Calculated properties

Calculations on a surface O atom (bonded to H and 2 Al, and to Hf of the adsorbate; donating 2 H bonds to O; level with the adsorbate-free surface's top heavy atom; one of 3 alike) beside intact adsorbed HfF4 on hydroxyl-terminated α-Al₂O₃(0001) at a bridging OH coverage of 15.3 nm⁻² (coverage 0.73 × 10¹⁴ cm⁻²) with PBEsol ΔSCF on r2SCAN+rVV10 geometries (remark: its lab check passed, but had no case like this) yield an O 1s BE (vs. E_vac of the adsorbate-free surface, one-point calibration to experiment) of 535.91 eV and an O 1s binding energy shift relative to the substrate peak of 1.57 eV. Calculations on (cyclopentadienyl)tris(dimethylamido)hafnium adsorbed on amorphous Ta2O5 with 4.7 OH per nm² (1.27 nm² cell) with r2SCAN+rVV10 (remark: one patch of a glass that a learned potential made; the slab has a lower form) yield a shift in the slab cell's dipole moment caused by adsorption (positive end towards vacuum counted as positive) of 0.10 e Å, a zero-point energy (ZPE) contribution to the adsorption energy of 0.16 eV and a ΔS_ads (harmonic, 250 °C, 1 bar) of -270 J/(mol K). With r2SCAN+rVV10, we obtain for Ruddlesden-Popper Sr3Ti2O7 ((001) film at -3% biaxial strain, space group Ccce) (remark: not checked against measurements) a mean Sr–X distance (X = bonded atom) of 2.644 Å, a shortest Sr bond length of 2.513 Å, an effective number of neighbours coordinating strontium of 9.3, a maximum atomic displacement of Sr relative to its ideal position of 0.07 Å, a mean Ti–X distance (X = bonded atom) of 1.929 Å and a shortest Ti bond length of 1.901 Å. Calculations on h-PRuZr (r²SCAN geometry) with r²SCAN yield a ρ₀λ product along a (constant mean free path approximation) of 32.4 ×10⁻¹⁶ Ω m², a ρ₀λ product along c (constant mean free path approximation) of 7.64 ×10⁻¹⁶ Ω m² and a ρλ (constant λ, from direction-averaged σ) of 15.6 ×10⁻¹⁶ Ω m². With DD-PBE0 on HSE06 geometries, we obtain for the Fᵢ–B_C pair in 4H-CSi (4H polytype, charge +1, spin 1/2, on the quasi-cubic site of C, about Cs symmetry, nucleus: Si with 3 C at 1.84 to 1.87 Å and 1 B at 2.08 Å, 2.08 Å from the atom with the most spin) a spin-up minus spin-down electron count in the atom's Voronoi cell of 0.141 electrons. With r²SCAN, we obtain for an O atom (bonded to 3 In and 1 Zn; 2.71 Å from the defect) at interstitial H (charge -1; as H on metal; nearest metals Zn at 1.7 Å, Zn at 1.8 Å, In at 2.1 Å, In at 3.1 Å and In at 3.3 Å) in amorphous phase of In-Ga-Zn-O with 2:1:1 cation stoichiometry (remark: such values missed their lab check; a learned potential made the glass; usually not the lowest form at this charge) a C_Q (e²qQ/h) of ¹⁷O of -3.04 MHz and a quadrupole asymmetry parameter η of 0.47. Calculations on a Zn atom (bonded to 4 O; 3.89 Å from the defect) at an O vacancy holding one H (charge +1; as H on metal; the missing O was bonded to 2 In, 1 Ga and 1 Zn; nearest metals Ga at 2.0 Å, In at 2.3 Å, Zn at 2.3 Å, In at 2.4 Å and Zn at 3.3 Å) in amorphous InGaZnO₄ (a-InGaZnO₄) with r²SCAN (remark: not checked against measurements; a learned potential made the glass; without the cell's charged background, about 0.2 eV higher per unit of positive charge; with the core hole its sign may differ) yield a Zn 1s BE shift (initial state only) vs. mean Zn BE of the defect-free film of 0.76 eV and an initial-state zinc 1s core-electron binding energy minus that of the same atom without the defect of 0.20 eV. With scalar-relativistic r2SCAN, we obtain for a system of two uncharged Co atoms in free space (putative electronic ground state) a highest occupied one-electron energy level at an internuclear separation of 0.25 Å of -6.53 eV, a highest occupied one-electron energy level at an internuclear separation of 0.3 Å of -4.40 eV, a highest occupied one-electron energy level at an internuclear separation of 0.35 Å of -2.22 eV, a highest occupied one-electron energy level at an internuclear separation of 0.4 Å of -4.71 eV, a highest occupied one-electron energy level at an internuclear separation of 0.45 Å of -5.02 eV and a highest occupied one-electron energy level at an internuclear separation of 0.5 Å of -5.01 eV. With r2SCAN+rVV10, we obtain for the reaction [S]* + Mo(C6H6)2 → [S]Mo(C6H6)* + C6H6 at a full inhibitor layer of butanethiol (bound by BuSH → C4H9* + S* + ½ H2; 2.7 per nm²) on bare W(110) (1.48 nm² cell) (remark: an unconfirmed saddle) a d_TS(Mo–S), reacting atoms of 2.53 Å, a d(Mo–C)_TS, shortest of 6 reacting pairs of 2.26 Å and a reacting Mo-C distance at the transition state, longest of 6 of 2.83 Å. With r2SCAN+rVV10, we obtain for Sn_3 adsorbed on NH-for-N substituted TiN(111) (the next N layer fully replaced by NH) (lowest-energy flat-lying configuration) (remark: an idealized termination) a minimum intra-cluster Sn-Sn bond length of 2.79 Å, a min. distance to a surface hydrogen atom of 2.84 Å, a net Bader charge of the cluster of -0.35 e, a net spin magnetization of the cluster by Hirshfeld partitioning of 1.0 μ_B and a cluster–support adhesion energy, E_adh (gas-phase cluster fixed in the adsorbed geometry as reference, positive for binding) of 1.13 eV. With r2SCAN+rVV10, we obtain for trimethylchlorosilane adsorbed on clean NiAl(110) (molecularly adsorbed at 1.08 per nm²) a substrate deformation energy E_def,sub of 0.00 eV, an adsorbate deformation energy of 0.01 eV, an interaction energy of the deformed adsorbate and surface of -0.43 eV and a dispersion component of the adsorption energy from the nonlocal correlation functional of -0.30 eV. Calculations on the etch step (*Si)SiCl3 + Cl2(g) → *SiCl + SiCl4(g) (Cl2 breaking the last Si-Si back bond) on Si(111) covered by 1 ML H (one per top Si atom) (1.15 nm² supercell) with r2SCAN+rVV10 yield a Si-Cl distance at the transition state (a bond that the reaction forms, shorter of two) of 2.76 Å, a Si-Cl distance at the transition state (a bond that the reaction forms, longer of two) of 4.18 Å, a Cl···Cl separation in the transition state, a bond that is broken of 2.21 Å, a Si···Si separation in the transition state, a bond that is broken of 2.62 Å and an ω_imag at the TS, lower bound on its absolute value of 86 cm^-1.